PBE gives SrPbZrTiO6 (Pmm2, orthorhombic) (remark: doubtful: the cell and its end members may not have kept one structure) a ΔH_mix relative to Pb2ZrTiO6 (P4mm) and Sr2ZrTiO6 (P4mm) of 2.366 meV atom⁻¹.